First-principles data

the reaction Al(CH2CHCH2)(N(CH3)2)* → Al(N(CH3)2)* + CH2CHCH2* on Al-terminated Ni2Al3(10-11); optB88-vdW//rev-vdW-DF2 (remark: the same calculation in rev-vdW-DF2 missed its lab check; the barrier may be too low, as DFT didn't follow the whole path); activation energy from the adsorbed reactant: 1.02 eV
zinc-blende InP, Ti replacing In, net spin 0 μB at charge +1 and 1 μB at charge 0; DFT (r2SCAN) (remark: this method missed its lab check); trap level E_t − E_v (0/+): 0.66 eV; trap depth E_c − E_t (0/+): 0.37 eV [observed: InP (F-43m): defect level below the conduction band 0.6 eV (for Ti, deep donor, approximate), defect level below the conduction band 0.63 eV (for Ti, donor, substitutional, DLTS)]
RhAl [Pm-3m], interstitial He, most stable site, He taken from He gas; r²SCAN+rVV10 on rescaled r²SCAN geometries (remark: not checked against measurements); energy of solution ΔE_sol (ZPE not included): 5.58 eV; ZPE-corrected solution energy (ZPE from r2SCAN): 5.70 eV
Au occupying a lattice site of Si with additional H near the interface between a film of SiO2 and its Si(001) substrate, 3.6 Å into the Si from interface 1; hybrid DFT (HSE06) (remark: one site in one model; one charge is only metastable; not checked against measurements); ε(+1/0) − E_VBM, Si: -0.10 eV; ε(-1/-2) − E_VBM, Si: 1.29 eV
charge-compensated La/Gd co-doped polar orthorhombic Hf0.5Zr0.5O2 (Pca2_1) with La on 6.25% and Gd on 6.25% of cation sites and vacancies on 3.12% of O sites, stress-free, one quasi-random Hf14Zr14La2Gd2O62 cell; DFT (r2SCAN); average clamped static dielectric constant: 25.1; κ along the long axis a (static, fixed strain): 21.8; ε_22^S (static): 25.8; static dielectric constant along the polar c axis at fixed strain: 27.6
h-BN [P63/mmc], C on B's site next to interstitial H, at the measured lattice, charge +1, spin 1/2, about C3v symmetry, nucleus: B with 3 N at 1.44 to 1.47 Å, 2.37 Å from the atom with the most spin, mean of 3 alike; hybrid DFT (HSE06) (remark: this charge is never the stable one; in a test radical the isotropic part was over 25% off the all-electron value); smallest-magnitude principal value of the ¹¹B hyperfine tensor: -1.29 MHz; principal ¹¹B hyperfine coupling constant with the second-largest absolute value: -2.98 MHz; ¹¹B principal hyperfine component A_zz (largest in magnitude): -4.11 MHz; core spin-polarisation contribution to the ¹¹B Fermi contact term: -0.09 MHz
Al1 Mo3 [Pm-3n], C at a vacancy trap on the Al sublattice; r²SCAN+rVV10 on rescaled r²SCAN geometries (remark: not checked against measurements); log₁₀ c_v for 50% C trapping at 100 °C (c_v in vacancies per host atom): -29.1; log₁₀ c_v for 50% C trapping at 400 °C (c_v in vacancies per host atom): -16.6; log₁₀ c_v for 50% C trapping at 800 °C (c_v in vacancies per host atom): -10.9
Al3 Ru2 [I4/mmm], vanadium replacing Ru, rich limits set by the pure elements or spontaneous vacancies, ignoring other compounds; optB86b-vdW on r²SCAN geometries (remark: not checked against measurements); V impurity formation energy in the Ru-rich limit, referenced to bulk V: 1.49 eV; V impurity formation energy in the Al-rich limit, referenced to bulk V: -0.18 eV
ferroelectric o-phase (Pca21) Hf0.5Zr0.5O2 (001) layer between two grounded W (110) contacts, 8 cation planes thick, ordered alloy, bcc W strained to fit the film, abrupt single-domain model, polarization counted from cubic fluorite, with Nb in place of the metal of the electrode's first plane at its top interface, polarized toward the top interface; LDA on r²SCAN+rVV10 geometries (remark: not checked against measurements); out-of-plane electric field E_z inside the film (negative if antiparallel to P): -1.1 MV/cm
W at the fcc Rh Σ7 (321)[-111] symmetric tilt GB, substituting for Rh 1.9 Å from the boundary plane, one solute atom per 0.81 nm²; DFT (r2SCAN) (remark: this method missed its lab check); E_seg relative to a substitutional site in bulk Rh (negative if bound): 0.08 eV
wurtzite AlN, Mg replacing Al neighboring Ge replacing Al, charge -1, spin 1/2, about C1 symmetry, nucleus: Al with 4 N at 1.83 to 1.91 Å, 3.21 Å from the atom with the most spin; hybrid DFT (HSE06) (remark: this charge is never the stable one; rough, as it's sensitive to the k-mesh; the isotropic part lacks core polarization); smallest-magnitude principal value of the ²⁷Al hyperfine tensor: 11.0 MHz; aluminum-27 A-tensor principal value ranked second by magnitude: 11.5 MHz; ²⁷Al principal hyperfine constant A_ii (largest in magnitude): 15.5 MHz
Ir1 O2 [P4_2/mnm], La replacing Ir; optB86b-vdW on r²SCAN geometries (remark: not checked against measurements); heat of solution of lanthanum (references: bulk La and bulk Ir): -3.91 eV
the reaction Hf(CH3O)(MeCp)2(CH3)* → Hf(cyclo[C(CH2)CHCHCHCH])(CH3O)(MeCp)(CH3)* + H* on Hf/N-terminated HfN(100); rev-vdW-DF2 (remark: this method missed its lab check); activation energy from the adsorbed reactant: 1.14 eV; transition-state energy relative to the gas-phase reactant: -1.13 eV
the reaction SiBrI* → SiI* + Br* on Si/Ti-terminated C54-TiSi2(131) (axes a < b < c); harmonic transition-state theory on r²SCAN+rVV10//rev-vdW-DF2 (remark: the same calculation in rev-vdW-DF2 missed its lab check on barriers; a bond is so stretched that an adsorbate may be little more than its pieces; further bonds break past the saddle); base-10 logarithm of the forward reaction rate constant in s⁻¹ at 200 °C: 12.2; base-10 logarithm of the forward reaction rate constant in s⁻¹ at 300 °C: 12.2; base-10 logarithm of the forward reaction rate constant in s⁻¹ at 400 °C: 12.2
Al diffusion along the Σ19 (331)[1-10] symmetric tilt grain boundary in fcc Cu; DFT (r2SCAN) (remark: this method missed its lab check); activation energy for diffusion along [1-10] (including any defect formation energy): 1.25 eV; activation energy for diffusion along [11-6] (including any defect formation energy): 1.31 eV; minimum activation energy over directions, referenced to bulk diffusion: -0.63 eV; effective boundary activation energy with segregation, Q_gb + E_seg, minus the bulk activation energy (lowest-Q direction): -0.75 eV
Si(111), with one H on each top Si atom, then modified (added HF: 3.5 per nm²), recoil ejection of SiH2F from the surface, kick along the outward normal to the group SiH2F as a whole, which has 1 Si-Si bond to the surface and whose Si lies 0.64 Å below the highest atom, 1.15 nm² cell at 0 K; DFT (r2SCAN) (remark: this method missed its lab check on differences between elements' cohesive energies); frozen-geometry removal energy E_rem of neutral SiH2F: 2.99 eV